Relaxed structures from a DFT study of interstitial N at the Si core of the Frank partial of vacancy type in SiC (P63mc)

They can include metastable forms and reference structures, such as a clean host or a free molecule. Learned potentials proposed many of the starting structures, and made any amorphous part.

The defect in the dipole's cell (C360NSi360, charge +2, net moment 1 μB), relaxed in r2SCAN:
721
Lattice="15.9459 -19.0004 0.0069 16.0182 19.0004 0.1043 0 0 12.3107" pbc="T T T"
Si 21.266 -10.883 0.046
C 15.934 -9.075 0.032
Si 19.471 -8.436 0.048
C 14.191 -6.491 0.049
C 21.252 -8.993 0.053
Si 24.798 -8.04 0.067
C 19.476 -6.546 0.068
Si 15.975 -5.933 0.065
Si 21.229 -5.872 0.07
C 16.021 -4.061 0.096
C 21.242 -4.002 0.085
C 10.706 -3.71 0.066
Si 17.78 -3.444 0.097
Si 12.543 -3.338 0.098
C 17.853 -1.567 0.125
Si 21.322 -0.95 0.114
Si 16.11 -0.937 0.141
Si 19.442 1.564 0.149
C 8.989 2.868 0.118
C 19.477 3.428 0.132
Si 21.228 4.017 0.093
Si 16.014 4.065 0.137
C 10.688 5.61 0.114
Si 7.121 5.75 0.067
C 16.005 5.936 0.115
C 21.272 5.857 0.101
Si 12.454 6.38 0.115
Si 17.761 6.581 0.105
C 7.129 7.659 0.066
C 12.468 8.259 0.096
C 17.767 8.469 0.088
Si 10.66 8.686 0.088
Si 15.989 9.084 0.089
C 10.663 10.571 0.071
C 12.686 -1.511 0.177
Si 10.975 -0.869 0.229
C 16.098 0.93 0.162
C 21.197 0.896 0.184
Si 14.364 1.553 0.19
C 14.283 3.414 0.152
Si 10.729 3.75 0.15
C 11.039 0.92 0.287
Si 9.219 1.026 0.395
Si 6.361 0.23 1.225
C 7.998 -3.32 1.409
Si 4.464 -2.305 1.424
C 4.501 -0.357 1.351
Si 0.818 0.327 1.432
C 16.798 -16.75 1.478
C 18.625 -14.197 1.524
C 13.235 -14.043 1.513
Si 15.04 -13.488 1.521
C 15.042 -11.571 1.547
C 9.725 -11.117 1.525
Si 13.287 -10.825 1.541
C 7.944 -8.395 1.507
Si 11.512 -8.152 1.543
C 6.165 -5.677 1.481
Si 7.97 -5.226 1.466
C 2.634 -2.901 1.452
C 30.927 -0.304 1.548
C 24.995 0.53 1.529
C 6.355 2.287 1.482
Si 2.679 2.881 1.475
Si 20.413 -13.515 1.55
C 20.404 -11.584 1.576
Si 18.61 -10.995 1.564
C 18.598 -9.094 1.581
C 13.264 -8.934 1.558
C 23.924 -8.74 1.605
Si 16.828 -8.458 1.577
Si 22.117 -8.305 1.596
C 16.839 -6.568 1.601
C 22.115 -6.433 1.608
C 11.516 -6.27 1.558
Si 18.602 -5.942 1.609
Si 13.334 -5.834 1.59
Si 23.862 -5.711 1.601
C 18.634 -4.066 1.633
C 13.392 -3.985 1.633
C 23.839 -3.887 1.603
Si 15.173 -3.42 1.641
Si 20.379 -3.421 1.629
Si 9.815 -3.012 1.608
Si 25.484 -2.959 1.592
C 29.117 -2.931 1.581
C 20.457 -1.553 1.65
Si 24.158 -1.12 1.577
Si 27.202 0.563 1.559
C 27.36 2.517 1.591
Si 29.206 3.027 1.595
Si 8.039 3.311 1.632
Si 23.899 3.741 1.608
C 8.032 5.223 1.618
C 23.928 5.596 1.616
C 18.634 5.94 1.647
Si 25.753 5.987 1.615
Si 9.776 6.102 1.645
Si 20.405 6.521 1.635
C 9.798 7.988 1.629
Si 7.982 8.377 1.607
C 15.121 8.429 1.633
C 20.416 8.393 1.622
Si 23.995 8.718 1.617
Si 13.326 8.948 1.631
Si 18.652 9.084 1.624
C 13.317 10.85 1.612
C 18.642 10.978 1.609
Si 11.509 11.305 1.609
Si 22.203 11.415 1.606
Si 16.859 11.637 1.608
C 11.493 13.233 1.603
C 16.844 13.558 1.591
Si 13.224 14.092 1.592
Si 18.644 14.175 1.583
Si 14.989 16.755 1.566
C 15.268 -1.553 1.684
Si 13.538 -0.915 1.714
Si 18.694 -0.947 1.664
C 13.559 0.928 1.745
C 18.638 0.927 1.69
Si 16.905 1.568 1.698
Si 21.755 1.614 1.706
C 11.674 3.325 1.701
C 16.879 3.443 1.678
C 22.072 3.357 1.662
Si 13.4 3.995 1.689
Si 18.615 4.074 1.665
C 13.369 5.847 1.658
Si 15.119 6.544 1.652
C 9.947 -1.179 1.797
Si 11.818 1.51 1.801
C 8.763 -0.069 2.045
C 7.284 -0.561 2.613
Si 7.182 -2.511 2.903
Si 3.581 0.308 2.923
C 14.068 -16.687 3.019
Si 15.9 -16.09 3.024
Si 8.846 -7.853 3.045
C 8.831 -5.955 3.023
Si 5.315 -4.947 3.012
C 5.349 -3.004 2.973
C 1.735 -0.322 2.963
C 3.597 2.24 3.005
Si 5.413 2.911 3.03
C 15.924 -14.168 3.055
Si 17.724 -13.551 3.067
Si 12.392 -13.298 3.057
C 17.721 -11.633 3.096
C 12.383 -11.389 3.076
Si 15.947 -10.967 3.09
Si 21.266 -10.882 3.123
Si 10.636 -10.577 3.067
C 15.935 -9.073 3.109
C 21.253 -8.99 3.131
C 10.598 -8.687 3.075
Si 14.177 -8.368 3.103
Si 19.471 -8.435 3.126
Si 24.796 -8.037 3.145
C 14.192 -6.49 3.127
C 19.477 -6.544 3.146
C 24.796 -6.157 3.144
Si 15.976 -5.932 3.143
Si 21.229 -5.869 3.149
Si 10.658 -5.574 3.096
Si 26.513 -5.26 3.145
C 10.706 -3.71 3.143
Si 22.98 -3.327 3.14
C 26.48 -3.278 3.143
Si 28.192 -2.32 3.117
C 23.112 -1.449 3.122
C 28.159 -0.267 3.056
Si 30.031 0.364 3.08
Si 26.577 3.329 3.148
C 5.389 4.875 3.082
Si 7.121 5.75 3.145
C 7.129 7.66 3.144
C 10.662 10.574 3.148
C 21.305 10.844 3.147
Si 14.176 11.558 3.147
Si 19.54 11.589 3.145
C 14.151 13.5 3.132
C 19.531 13.507 3.126
Si 15.936 14.19 3.127
C 15.913 16.12 3.108
Si 17.741 16.753 3.094
C 16.024 -4.059 3.175
C 21.245 -3.998 3.165
Si 17.783 -3.441 3.178
Si 12.543 -3.337 3.176
C 17.86 -1.563 3.21
Si 21.313 -0.95 3.183
Si 16.115 -0.936 3.224
C 21.193 0.906 3.236
Si 19.428 1.568 3.227
C 8.989 2.868 3.196
C 24.707 3.044 3.164
C 14.285 3.413 3.232
C 19.471 3.43 3.207
Si 10.729 3.75 3.228
Si 21.22 4.023 3.22
Si 16.017 4.065 3.218
C 26.605 5.236 3.154
C 10.688 5.61 3.192
C 16.006 5.935 3.194
C 21.27 5.859 3.174
Si 23.078 6.318 3.155
Si 12.454 6.381 3.193
Si 17.762 6.58 3.186
C 23.078 8.19 3.154
C 12.467 8.261 3.174
C 17.767 8.468 3.167
Si 10.658 8.687 3.165
Si 21.322 8.957 3.158
Si 15.988 9.085 3.168
C 15.974 10.986 3.15
C 12.686 -1.511 3.255
Si 10.975 -0.869 3.307
C 16.111 0.932 3.252
Si 24.709 1.222 3.274
Si 14.372 1.554 3.275
C 11.039 0.92 3.365
Si 9.219 1.026 3.473
Si 6.361 0.231 4.303
C 4.5 -0.356 4.429
Si 7.97 -5.226 4.543
C 7.998 -3.32 4.487
C 2.634 -2.9 4.531
Si 4.464 -2.304 4.502
Si 0.82 0.329 4.515
C 16.801 -16.748 4.557
C 18.627 -14.196 4.602
C 13.251 -14.03 4.59
Si 15.049 -13.479 4.599
Si 20.414 -13.514 4.628
C 15.047 -11.566 4.625
C 9.728 -11.112 4.604
Si 18.611 -10.994 4.642
Si 13.289 -10.823 4.619
C 13.265 -8.933 4.635
C 7.944 -8.393 4.584
Si 11.513 -8.151 4.619
C 11.516 -6.27 4.635
C 6.165 -5.676 4.559
C 30.93 -0.301 4.636
C 25.659 0.267 4.581
Si 27.443 0.491 4.633
C 6.354 2.288 4.56
Si 2.681 2.883 4.553
Si 14.996 16.759 4.647
C 20.405 -11.583 4.654
C 18.598 -9.093 4.659
C 23.924 -8.739 4.681
Si 16.829 -8.456 4.655
Si 22.118 -8.302 4.674
C 16.841 -6.566 4.679
C 22.119 -6.425 4.687
Si 18.605 -5.938 4.688
Si 13.335 -5.834 4.668
Si 23.867 -5.706 4.683
C 18.641 -4.06 4.712
C 13.393 -3.984 4.711
C 23.847 -3.864 4.684
Si 15.173 -3.42 4.719
Si 20.388 -3.408 4.713
Si 9.815 -3.012 4.686
Si 25.494 -2.992 4.681
C 29.125 -2.926 4.66
C 20.48 -1.536 4.741
Si 24.019 -0.897 4.664
N 23.476 0.87 4.682
C 27.427 2.522 4.67
Si 29.237 3.042 4.674
Si 8.039 3.311 4.71
C 22.066 3.366 4.74
Si 23.876 3.777 4.692
C 8.032 5.223 4.696
C 23.929 5.621 4.691
C 13.369 5.847 4.736
C 18.637 5.936 4.728
Si 25.754 5.995 4.695
Si 9.776 6.102 4.723
Si 15.119 6.544 4.73
Si 20.408 6.517 4.721
C 9.797 7.989 4.706
Si 7.982 8.378 4.685
C 15.121 8.429 4.71
C 20.417 8.392 4.7
Si 23.995 8.72 4.694
Si 13.326 8.948 4.709
Si 18.653 9.083 4.702
C 13.318 10.851 4.69
C 18.642 10.978 4.687
Si 11.51 11.306 4.684
Si 22.203 11.416 4.684
Si 16.859 11.637 4.686
C 11.495 13.235 4.674
C 16.844 13.559 4.669
Si 13.227 14.094 4.669
Si 18.643 14.176 4.661
C 15.269 -1.554 4.762
Si 13.539 -0.915 4.792
Si 18.713 -0.944 4.752
C 13.56 0.927 4.823
C 18.692 0.929 4.795
Si 16.936 1.568 4.789
Si 21.927 1.555 4.798
C 11.675 3.325 4.778
C 16.886 3.442 4.759
Si 13.401 3.995 4.767
Si 18.622 4.067 4.757
C 9.947 -1.179 4.874
Si 11.819 1.509 4.879
C 8.762 -0.069 5.122
C 7.284 -0.561 5.691
Si 7.182 -2.511 5.981
C 1.735 -0.322 6.046
Si 3.58 0.308 6.003
Si 24.789 1.209 5.962
C 14.076 -16.687 6.105
Si 15.902 -16.09 6.106
C 15.927 -14.167 6.133
Si 17.725 -13.551 6.146
Si 12.395 -13.296 6.133
Si 10.639 -10.573 6.145
Si 8.847 -7.852 6.122
C 8.831 -5.954 6.1
Si 5.315 -4.947 6.09
C 5.348 -3.004 6.051
C 3.597 2.241 6.084
Si 5.412 2.911 6.108
C 17.722 -11.633 6.174
C 12.385 -11.387 6.154
Si 15.947 -10.966 6.169
Si 21.266 -10.882 6.201
C 15.936 -9.072 6.188
C 21.253 -8.99 6.207
C 10.599 -8.684 6.152
Si 14.177 -8.367 6.181
Si 19.472 -8.434 6.204
Si 24.797 -8.038 6.222
C 14.193 -6.49 6.204
C 19.479 -6.543 6.223
C 24.798 -6.159 6.22
Si 15.977 -5.931 6.22
Si 21.231 -5.867 6.229
Si 10.658 -5.574 6.174
Si 26.516 -5.261 6.217
C 21.251 -3.996 6.245
C 10.706 -3.71 6.221
Si 22.989 -3.324 6.236
C 26.488 -3.281 6.211
Si 28.202 -2.32 6.204
C 23.142 -1.448 6.237
C 28.195 -0.273 6.198
Si 30.041 0.36 6.199
C 24.716 3.03 6.193
Si 26.587 3.33 6.214
C 5.389 4.875 6.16
C 26.609 5.238 6.228
Si 7.121 5.75 6.222
Si 23.075 6.327 6.232
C 7.129 7.66 6.221
C 23.077 8.197 6.231
C 17.767 8.468 6.244
Si 10.659 8.687 6.243
Si 21.322 8.959 6.237
Si 15.989 9.085 6.245
C 10.662 10.574 6.224
C 21.305 10.846 6.224
C 15.975 10.986 6.228
Si 14.176 11.558 6.225
Si 19.539 11.589 6.222
C 14.15 13.5 6.21
C 19.53 13.508 6.203
Si 15.936 14.191 6.206
C 15.914 16.12 6.189
Si 17.741 16.754 6.174
C 16.025 -4.059 6.252
Si 17.784 -3.44 6.256
Si 12.543 -3.338 6.253
C 17.864 -1.563 6.287
C 12.685 -1.512 6.332
Si 16.119 -0.937 6.301
Si 21.344 -0.918 6.293
C 16.119 0.93 6.327
Si 14.377 1.553 6.349
C 8.988 2.868 6.274
C 14.287 3.413 6.309
C 19.483 3.426 6.295
Si 10.729 3.75 6.305
Si 21.236 4.003 6.296
Si 16.019 4.063 6.298
C 10.688 5.61 6.269
C 16.006 5.935 6.271
C 21.274 5.853 6.259
Si 12.453 6.381 6.271
Si 17.763 6.579 6.265
C 12.467 8.261 6.251
Si 10.974 -0.869 6.384
C 11.038 0.919 6.442
C 21.283 0.926 6.389
Si 19.522 1.56 6.357
Si 9.218 1.026 6.55
Si 6.36 0.231 7.382
C 4.5 -0.356 7.509
C 16.801 -16.749 7.639
C 6.165 -5.676 7.636
Si 7.97 -5.226 7.621
C 7.998 -3.32 7.564
C 2.634 -2.9 7.61
Si 4.463 -2.305 7.58
Si 0.82 0.327 7.603
C 25.315 0.423 7.59
C 6.354 2.288 7.638
Si 2.68 2.882 7.633
C 18.626 -14.196 7.681
C 13.242 -14.039 7.667
Si 15.043 -13.485 7.676
Si 20.413 -13.515 7.706
C 15.045 -11.569 7.702
C 20.405 -11.584 7.731
C 9.731 -11.107 7.68
Si 18.611 -10.994 7.72
Si 13.289 -10.823 7.697
C 18.598 -9.093 7.737
C 13.265 -8.933 7.712
Si 16.829 -8.457 7.733
C 7.945 -8.391 7.661
Si 11.513 -8.15 7.697
C 11.516 -6.269 7.713
Si 13.335 -5.834 7.745
C 29.123 -2.932 7.745
Si 24.228 -1.118 7.736
C 30.937 -0.304 7.733
Si 27.257 0.52 7.692
C 27.389 2.513 7.744
Si 29.215 3.029 7.749
Si 23.889 3.778 7.75
C 11.494 13.233 7.749
C 16.844 13.559 7.747
Si 13.226 14.092 7.749
Si 18.643 14.176 7.739
Si 14.993 16.757 7.731
C 23.925 -8.741 7.759
Si 22.117 -8.306 7.752
C 16.841 -6.566 7.756
C 22.116 -6.435 7.764
Si 18.605 -5.939 7.765
Si 23.864 -5.717 7.766
C 18.641 -4.062 7.788
C 13.392 -3.985 7.788
C 23.846 -3.897 7.766
Si 15.173 -3.42 7.796
Si 20.388 -3.407 7.79
Si 9.815 -3.012 7.763
Si 25.495 -2.979 7.771
C 15.267 -1.555 7.837
C 20.479 -1.539 7.821
Si 18.715 -0.941 7.83
Si 8.039 3.311 7.787
C 16.887 3.442 7.837
C 22.094 3.358 7.826
Si 13.401 3.995 7.843
Si 18.626 4.065 7.831
C 8.031 5.223 7.774
C 23.94 5.626 7.751
C 13.368 5.846 7.813
C 18.637 5.936 7.805
Si 25.76 5.999 7.77
Si 9.776 6.102 7.8
Si 15.119 6.543 7.807
Si 20.409 6.517 7.795
C 9.798 7.988 7.784
Si 7.983 8.377 7.762
C 15.121 8.429 7.788
C 20.416 8.393 7.777
Si 23.997 8.723 7.77
Si 13.327 8.948 7.786
Si 18.653 9.083 7.78
C 13.318 10.851 7.767
C 18.642 10.979 7.764
Si 11.51 11.305 7.76
Si 22.203 11.416 7.761
Si 16.859 11.637 7.764
Si 13.539 -0.916 7.867
C 13.56 0.927 7.897
C 18.684 0.926 7.872
Si 16.942 1.566 7.864
C 11.674 3.325 7.855
C 9.946 -1.18 7.952
Si 11.819 1.509 7.954
Si 22.171 1.517 7.993
C 8.762 -0.069 8.199
C 7.284 -0.561 8.768
Si 24.487 1.266 9.044
C 5.349 -3.004 9.129
Si 7.182 -2.511 9.059
C 1.734 -0.324 9.129
Si 3.58 0.307 9.084
C 14.054 -16.692 9.181
Si 15.89 -16.095 9.182
C 15.92 -14.171 9.211
Si 17.721 -13.553 9.223
Si 12.39 -13.299 9.209
C 12.385 -11.388 9.231
Si 15.945 -10.969 9.246
Si 10.64 -10.572 9.222
C 10.599 -8.683 9.23
Si 8.846 -7.853 9.201
C 8.831 -5.955 9.178
Si 5.315 -4.947 9.168
C 28.081 -0.273 9.249
C 3.596 2.239 9.163
Si 5.412 2.91 9.186
C 5.388 4.875 9.238
C 17.72 -11.635 9.251
Si 21.266 -10.884 9.279
C 15.935 -9.074 9.265
C 21.252 -8.993 9.286
Si 14.176 -8.368 9.259
Si 19.472 -8.435 9.282
Si 24.799 -8.041 9.301
C 14.191 -6.491 9.282
C 19.478 -6.545 9.301
C 24.801 -6.168 9.301
Si 15.975 -5.933 9.298
Si 21.231 -5.869 9.305
Si 10.658 -5.575 9.252
Si 26.522 -5.266 9.302
C 16.023 -4.061 9.329
C 21.248 -3.998 9.32
C 10.706 -3.71 9.298
Si 17.782 -3.443 9.331
Si 12.542 -3.338 9.331
Si 22.985 -3.322 9.301
C 26.496 -3.332 9.299
Si 28.169 -2.335 9.28
C 23.147 -1.417 9.288
Si 29.987 0.358 9.261
C 24.706 3.082 9.275
Si 26.557 3.322 9.288
C 26.607 5.239 9.304
C 10.688 5.61 9.346
Si 7.121 5.75 9.3
C 16.006 5.935 9.348
C 21.275 5.852 9.332
Si 23.077 6.326 9.3
Si 12.454 6.38 9.348
Si 17.762 6.58 9.339
C 7.129 7.659 9.299
C 23.078 8.197 9.306
C 12.468 8.259 9.329
C 17.767 8.468 9.322
Si 10.66 8.686 9.32
Si 21.323 8.959 9.312
Si 15.989 9.084 9.323
C 10.664 10.571 9.302
C 21.305 10.846 9.302
C 15.974 10.986 9.306
Si 14.175 11.556 9.304
Si 19.54 11.589 9.3
C 14.149 13.499 9.29
C 19.53 13.507 9.281
Si 15.934 14.189 9.285
C 15.911 16.118 9.271
Si 17.739 16.752 9.253
C 17.857 -1.567 9.36
C 12.684 -1.512 9.408
Si 16.115 -0.938 9.375
Si 21.346 -0.918 9.364
C 16.108 0.929 9.398
Si 14.371 1.553 9.424
Si 19.52 1.557 9.413
C 8.988 2.868 9.351
C 14.285 3.413 9.386
C 19.485 3.425 9.369
Si 10.728 3.75 9.382
Si 21.24 3.999 9.356
Si 16.018 4.064 9.371
Si 10.974 -0.869 9.461
C 11.037 0.92 9.518
C 21.256 0.915 9.478
Si 9.218 1.026 9.627
Si 6.362 0.23 10.459
C 7.998 -3.32 10.642
C 4.503 -0.357 10.585
C 16.792 -16.752 10.715
C 13.236 -14.042 10.745
C 7.944 -8.395 10.74
C 6.165 -5.677 10.714
Si 7.97 -5.226 10.699
C 2.635 -2.902 10.687
Si 4.464 -2.306 10.658
Si 0.805 0.326 10.676
C 25.252 0.452 10.661
C 6.355 2.287 10.715
Si 2.676 2.88 10.71
C 18.623 -14.198 10.758
Si 15.038 -13.488 10.754
Si 20.412 -13.516 10.784
C 15.043 -11.572 10.78
C 20.404 -11.585 10.809
C 9.732 -11.107 10.757
Si 18.61 -10.996 10.797
Si 13.287 -10.825 10.775
C 18.597 -9.095 10.814
C 13.264 -8.935 10.791
C 23.925 -8.743 10.837
Si 16.828 -8.459 10.81
Si 22.117 -8.307 10.829
Si 11.512 -8.152 10.776
C 16.839 -6.568 10.834
C 22.115 -6.436 10.841
C 11.516 -6.27 10.792
Si 18.603 -5.942 10.842
Si 13.334 -5.835 10.823
Si 23.863 -5.715 10.838
C 23.84 -3.892 10.838
Si 9.815 -3.012 10.841
Si 25.493 -2.979 10.837
C 29.111 -2.928 10.823
Si 24.216 -1.114 10.802
C 30.895 -0.306 10.801
Si 27.184 0.53 10.759
C 27.369 2.514 10.82
Si 29.198 3.026 10.825
Si 23.879 3.805 10.82
C 23.934 5.642 10.833
Si 25.759 6 10.844
Si 7.983 8.376 10.84
Si 23.996 8.718 10.849
C 13.319 10.847 10.845
C 18.643 10.978 10.842
Si 11.512 11.301 10.841
Si 22.203 11.415 10.839
Si 16.859 11.636 10.841
C 11.497 13.22 10.833
C 16.844 13.557 10.825
Si 13.221 14.09 10.827
Si 18.643 14.174 10.816
Si 14.979 16.754 10.807
C 18.636 -4.066 10.865
C 13.391 -3.985 10.865
Si 15.171 -3.421 10.873
Si 20.382 -3.415 10.861
C 15.265 -1.555 10.913
C 20.467 -1.55 10.887
Si 13.537 -0.915 10.944
Si 18.705 -0.948 10.898
C 18.658 0.922 10.927
Si 16.921 1.567 10.933
Si 8.039 3.311 10.865
C 11.673 3.325 10.933
C 16.883 3.443 10.912
C 22.085 3.367 10.898
Si 13.399 3.995 10.92
Si 18.622 4.068 10.896
C 8.032 5.223 10.851
C 13.368 5.846 10.89
C 18.637 5.938 10.881
Si 9.777 6.102 10.878
Si 15.118 6.543 10.884
Si 20.41 6.518 10.865
C 9.799 7.988 10.862
C 15.122 8.428 10.865
C 20.418 8.393 10.855
Si 13.328 8.946 10.864
Si 18.654 9.083 10.857
C 9.947 -1.179 11.03
C 13.555 0.927 10.973
Si 11.816 1.509 11.031
Si 22.151 1.526 11.036
C 8.763 -0.069 11.277
C 7.285 -0.561 11.846
Si 7.183 -2.511 12.137
Si 24.425 1.285 12.112
Si 5.315 -4.948 12.246
C 5.349 -3.005 12.206
C 1.735 -0.324 12.197
Si 3.58 0.307 12.156
C 3.596 2.239 12.238
C 14.046 -16.692 12.257
Si 15.888 -16.095 12.259
C 15.918 -14.173 12.288
Si 17.72 -13.554 12.301
Si 12.386 -13.302 12.287
C 17.719 -11.636 12.329
C 12.382 -11.391 12.31
Si 15.944 -10.97 12.324
Si 10.637 -10.576 12.3
C 10.598 -8.686 12.309
Si 14.176 -8.369 12.336
Si 8.846 -7.854 12.279
C 8.831 -5.955 12.256
Si 10.658 -5.575 12.33
C 28.014 -0.269 12.33
Si 29.976 0.364 12.34
Si 5.412 2.91 12.263
C 24.69 3.085 12.345
C 5.388 4.875 12.315
C 15.911 16.117 12.342
Si 17.739 16.751 12.327
C 24.799 -6.166 12.377
Si 26.518 -5.266 12.376
Si 22.978 -3.328 12.371
C 26.487 -3.332 12.375
Si 28.154 -2.337 12.358
C 23.121 -1.424 12.354
Si 26.545 3.319 12.358
C 26.601 5.234 12.383
Si 23.079 6.317 12.386
C 23.079 8.19 12.39
Si 21.323 8.957 12.391
C 21.306 10.844 12.38
C 15.974 10.986 12.383
Si 14.175 11.556 12.38
Si 19.54 11.588 12.378
C 14.149 13.498 12.367
C 19.531 13.506 12.359
Si 15.934 14.188 12.36
